DFT results

Compound & Functional & Remark & Result \\
\hline
Al$_{20.1}$Si$_{20.1}$O$_{38.9}$N$_{20.9}$ glass & r²SCAN+rVV10 & a learned potential made the glass; this method failed its lab check; its conductivities tend to be low & Allen–Feldman thermal conductivity κ$_{AF}$ at T = 100 K 0.505 W m-1 K-1; Allen–Feldman thermal conductivity κ$_{AF}$ at T = 150 K 0.785 W m-1 K-1; Allen–Feldman thermal conductivity κ$_{AF}$ at T = 200 K 0.993 W m-1 K-1; Allen–Feldman thermal conductivity κ$_{AF}$ at T = 250 K 1.15 W m-1 K-1; Allen–Feldman thermal conductivity κ$_{AF}$ at T = 400 K 1.41 W m-1 K-1; Allen–Feldman thermal conductivity κ$_{AF}$ at T = 500 K 1.50 W m-1 K-1 \\
Ta-Zr-Al-O glass (cation ratio Ta:Zr:Al = 44:33:23) & r²SCAN+rVV10 & a learned potential made the glass; this method failed its lab check; its conductivities tend to be low & Allen–Feldman thermal conductivity κ$_{AF}$ at T = 600 K 0.982 W m-1 K-1 \\
Hf$_{21}$Sc$_{9.7}$Si$_{6.9}$Al$_{2.8}$O$_{29.8}$N$_{29.8}$ glass & r²SCAN+rVV10 & a learned potential made the glass; this method failed its lab check; its conductivities tend to be low & Allen–Feldman thermal conductivity κ$_{AF}$ at T = 100 K 0.361 W m-1 K-1; Allen–Feldman thermal conductivity κ$_{AF}$ at T = 150 K 0.511 W m-1 K-1; Allen–Feldman thermal conductivity κ$_{AF}$ at T = 200 K 0.627 W m-1 K-1; Allen–Feldman thermal conductivity κ$_{AF}$ at T = 250 K 0.714 W m-1 K-1; Allen–Feldman thermal conductivity κ$_{AF}$ at T = 400 K 0.859 W m-1 K-1; Allen–Feldman thermal conductivity κ$_{AF}$ at T = 500 K 0.905 W m-1 K-1 \\
Si$_{35.6}$Zr$_{1.9}$O$_{37.5}$N$_{25}$ glass & r²SCAN+rVV10 & a learned potential made the glass; the cells have voids; this method failed its lab check; its conductivities tend to be low & Allen–Feldman thermal conductivity κ$_{AF}$ at T = 100 K 0.402 W m-1 K-1; Allen–Feldman thermal conductivity κ$_{AF}$ at T = 150 K 0.597 W m-1 K-1; Allen–Feldman thermal conductivity κ$_{AF}$ at T = 200 K 0.739 W m-1 K-1; Allen–Feldman thermal conductivity κ$_{AF}$ at T = 250 K 0.845 W m-1 K-1; Allen–Feldman thermal conductivity κ$_{AF}$ at T = 400 K 1.04 W m-1 K-1; Allen–Feldman thermal conductivity κ$_{AF}$ at T = 500 K 1.10 W m-1 K-1 \\
Se-Sn-Te-As glass (14 at.% Sn, 9 at.% Te and 5 at.% As, balance Se) & r²SCAN+rVV10 & a learned potential made the glass; this method failed its lab check; its conductivities tend to be low & Allen–Feldman thermal conductivity κ$_{AF}$ at T = 100 K 0.124 W m-1 K-1; Allen–Feldman thermal conductivity κ$_{AF}$ at T = 150 K 0.130 W m-1 K-1; Allen–Feldman thermal conductivity κ$_{AF}$ at T = 200 K 0.132 W m-1 K-1; Allen–Feldman thermal conductivity κ$_{AF}$ at T = 250 K 0.133 W m-1 K-1; Allen–Feldman thermal conductivity κ$_{AF}$ at T = 400 K 0.135 W m-1 K-1; Allen–Feldman thermal conductivity κ$_{AF}$ at T = 500 K 0.135 W m-1 K-1 \\
Se-S-Ge glass (27 at.% S and 16 at.% Ge, balance Se) & r²SCAN+rVV10 & a learned potential made the glass; this method failed its lab check; its conductivities tend to be low & Allen–Feldman thermal conductivity κ$_{AF}$ at T = 100 K 0.116 W m-1 K-1; Allen–Feldman thermal conductivity κ$_{AF}$ at T = 150 K 0.123 W m-1 K-1; Allen–Feldman thermal conductivity κ$_{AF}$ at T = 200 K 0.126 W m-1 K-1; Allen–Feldman thermal conductivity κ$_{AF}$ at T = 250 K 0.127 W m-1 K-1; Allen–Feldman thermal conductivity κ$_{AF}$ at T = 400 K 0.129 W m-1 K-1; Allen–Feldman thermal conductivity κ$_{AF}$ at T = 500 K 0.129 W m-1 K-1 \\
Hf-Si-Al-Y-O glass (cation ratio Hf:Si:Al:Y = 31:25:22:22) & r²SCAN+rVV10 & a learned potential made the glass; this method failed its lab check; its conductivities tend to be low & Allen–Feldman thermal conductivity κ$_{AF}$ at T = 100 K 0.381 W m-1 K-1; Allen–Feldman thermal conductivity κ$_{AF}$ at T = 150 K 0.531 W m-1 K-1; Allen–Feldman thermal conductivity κ$_{AF}$ at T = 200 K 0.643 W m-1 K-1; Allen–Feldman thermal conductivity κ$_{AF}$ at T = 250 K 0.724 W m-1 K-1; Allen–Feldman thermal conductivity κ$_{AF}$ at T = 400 K 0.859 W m-1 K-1; Allen–Feldman thermal conductivity κ$_{AF}$ at T = 500 K 0.903 W m-1 K-1 \\
(Al$_{0.62}$Lu$_{0.38}$)$_2$O$_3$ glass & r²SCAN+rVV10 & a learned potential made the glass; this method failed its lab check; its conductivities tend to be low & Allen–Feldman thermal conductivity κ$_{AF}$ at T = 600 K 0.997 W m-1 K-1 \\
S-Ge-Te glass (46 at.% Ge and 5 at.% Te, balance S) & r²SCAN+rVV10 & a learned potential made the glass; this method failed its lab check; its conductivities tend to be low & Allen–Feldman thermal conductivity κ$_{AF}$ at T = 100 K 0.188 W m-1 K-1; Allen–Feldman thermal conductivity κ$_{AF}$ at T = 150 K 0.209 W m-1 K-1; Allen–Feldman thermal conductivity κ$_{AF}$ at T = 200 K 0.219 W m-1 K-1; Allen–Feldman thermal conductivity κ$_{AF}$ at T = 250 K 0.225 W m-1 K-1; Allen–Feldman thermal conductivity κ$_{AF}$ at T = 400 K 0.232 W m-1 K-1; Allen–Feldman thermal conductivity κ$_{AF}$ at T = 500 K 0.234 W m-1 K-1 \\
Te-Si-In glass (20 at.% Si and 12 at.% In, balance Te) & r²SCAN+rVV10 & a learned potential made the glass; this method failed its lab check; its conductivities tend to be low & Allen–Feldman thermal conductivity κ$_{AF}$ at T = 100 K 0.107 W m-1 K-1; Allen–Feldman thermal conductivity κ$_{AF}$ at T = 150 K 0.111 W m-1 K-1; Allen–Feldman thermal conductivity κ$_{AF}$ at T = 200 K 0.113 W m-1 K-1; Allen–Feldman thermal conductivity κ$_{AF}$ at T = 250 K 0.114 W m-1 K-1; Allen–Feldman thermal conductivity κ$_{AF}$ at T = 400 K 0.115 W m-1 K-1; Allen–Feldman thermal conductivity κ$_{AF}$ at T = 500 K 0.115 W m-1 K-1 \\
Te-As glass (47 at.% As, balance Te) & r²SCAN+rVV10 & a learned potential made the glass; this method failed its lab check; its conductivities tend to be low & Allen–Feldman thermal conductivity κ$_{AF}$ at T = 100 K 0.122 W m-1 K-1; Allen–Feldman thermal conductivity κ$_{AF}$ at T = 150 K 0.127 W m-1 K-1; Allen–Feldman thermal conductivity κ$_{AF}$ at T = 200 K 0.129 W m-1 K-1; Allen–Feldman thermal conductivity κ$_{AF}$ at T = 250 K 0.130 W m-1 K-1; Allen–Feldman thermal conductivity κ$_{AF}$ at T = 400 K 0.131 W m-1 K-1; Allen–Feldman thermal conductivity κ$_{AF}$ at T = 500 K 0.131 W m-1 K-1 \\
amorphous Ge33Te40Se27 & r²SCAN+rVV10 & a learned potential made the glass; this method failed its lab check; its conductivities tend to be low & Allen–Feldman thermal conductivity κ$_{AF}$ at T = 100 K 0.123 W m-1 K-1; Allen–Feldman thermal conductivity κ$_{AF}$ at T = 150 K 0.128 W m-1 K-1; Allen–Feldman thermal conductivity κ$_{AF}$ at T = 200 K 0.130 W m-1 K-1; Allen–Feldman thermal conductivity κ$_{AF}$ at T = 250 K 0.131 W m-1 K-1; Allen–Feldman thermal conductivity κ$_{AF}$ at T = 400 K 0.133 W m-1 K-1; Allen–Feldman thermal conductivity κ$_{AF}$ at T = 500 K 0.133 W m-1 K-1 \\
Se-Te-Ge glass (20 at.% Te and 6 at.% Ge, balance Se) & r²SCAN+rVV10 & a learned potential made the glass; this method failed its lab check; its conductivities tend to be low & Allen–Feldman thermal conductivity κ$_{AF}$ at T = 100 K 0.129 W m-1 K-1; Allen–Feldman thermal conductivity κ$_{AF}$ at T = 150 K 0.134 W m-1 K-1; Allen–Feldman thermal conductivity κ$_{AF}$ at T = 200 K 0.136 W m-1 K-1; Allen–Feldman thermal conductivity κ$_{AF}$ at T = 250 K 0.137 W m-1 K-1; Allen–Feldman thermal conductivity κ$_{AF}$ at T = 400 K 0.138 W m-1 K-1; Allen–Feldman thermal conductivity κ$_{AF}$ at T = 500 K 0.138 W m-1 K-1 \\
amorphous Si64Ba36 oxide & r²SCAN+rVV10 & a learned potential made the glass; this method failed its lab check; its conductivities tend to be low & Allen–Feldman thermal conductivity κ$_{AF}$ at T = 600 K 0.629 W m-1 K-1 \\
Si$_{0.814}$N$_{0.186}$:H glass (30 at.% H, mass density 2.088 g cm⁻³) & r²SCAN+rVV10 & a learned potential made the glass; this method failed its lab check; its conductivities tend to be low & Allen–Feldman thermal conductivity κ$_{AF}$ at T = 600 K 0.609 W m-1 K-1 \\
Ti-Ba-O glass (cation ratio Ti:Ba = 59:41) & r²SCAN+rVV10 & a learned potential made the glass; this method failed its lab check; its conductivities tend to be low & Allen–Feldman thermal conductivity κ$_{AF}$ at T = 100 K 0.334 W m-1 K-1; Allen–Feldman thermal conductivity κ$_{AF}$ at T = 150 K 0.436 W m-1 K-1; Allen–Feldman thermal conductivity κ$_{AF}$ at T = 200 K 0.510 W m-1 K-1; Allen–Feldman thermal conductivity κ$_{AF}$ at T = 250 K 0.563 W m-1 K-1; Allen–Feldman thermal conductivity κ$_{AF}$ at T = 400 K 0.654 W m-1 K-1; Allen–Feldman thermal conductivity κ$_{AF}$ at T = 500 K 0.683 W m-1 K-1 \\
amorphous Si78La22 oxynitride with 47% N & r²SCAN+rVV10 & a learned potential made the glass; this method failed its lab check; its conductivities tend to be low & Allen–Feldman thermal conductivity κ$_{AF}$ at T = 600 K 1.00 W m-1 K-1 \\
amorphous Ge13S50Te37 & r²SCAN+rVV10 & a learned potential made the glass; this method failed its lab check; its conductivities tend to be low & Allen–Feldman thermal conductivity κ$_{AF}$ at T = 100 K 0.119 W m-1 K-1; Allen–Feldman thermal conductivity κ$_{AF}$ at T = 150 K 0.125 W m-1 K-1; Allen–Feldman thermal conductivity κ$_{AF}$ at T = 200 K 0.128 W m-1 K-1; Allen–Feldman thermal conductivity κ$_{AF}$ at T = 250 K 0.129 W m-1 K-1; Allen–Feldman thermal conductivity κ$_{AF}$ at T = 400 K 0.131 W m-1 K-1; Allen–Feldman thermal conductivity κ$_{AF}$ at T = 500 K 0.132 W m-1 K-1 \\
Se-As-Ge glass (31 at.% As and 13 at.% Ge, balance Se) & r²SCAN+rVV10 & a learned potential made the glass; this method failed its lab check; its conductivities tend to be low & Allen–Feldman thermal conductivity κ$_{AF}$ at T = 600 K 0.154 W m-1 K-1 \\
C:H glass (22 at.% H, mass density 1.854 g cm⁻³) & r²SCAN+rVV10 & a learned potential made the glass; this method failed its lab check; its conductivities tend to be low & Allen–Feldman thermal conductivity κ$_{AF}$ at T = 600 K 1.72 W m-1 K-1 \\
As-S-Ge glass (37 at.% S and 22 at.% Ge, balance As) & r²SCAN+rVV10 & a learned potential made the glass; this method failed its lab check; its conductivities tend to be low & Allen–Feldman thermal conductivity κ$_{AF}$ at T = 600 K 0.189 W m-1 K-1 \\
amorphous Al95Sr5 oxide & r²SCAN+rVV10 & a learned potential made the glass; this method failed its lab check; its conductivities tend to be low & Allen–Feldman thermal conductivity κ$_{AF}$ at T = 600 K 1.83 W m-1 K-1 \\
Te-Sb-Se glass (32 at.% Sb and 13 at.% Se, balance Te) & r²SCAN+rVV10 & a learned potential made the glass; this method failed its lab check; its conductivities tend to be low & Allen–Feldman thermal conductivity κ$_{AF}$ at T = 600 K 0.156 W m-1 K-1 \\
Ta-Hf-La-Nb-O glass (cation ratio Ta:Hf:La:Nb = 48:26:15:11) & r²SCAN+rVV10 & a learned potential made the glass; this method failed its lab check; its conductivities tend to be low & Allen–Feldman thermal conductivity κ$_{AF}$ at T = 600 K 0.836 W m-1 K-1 \\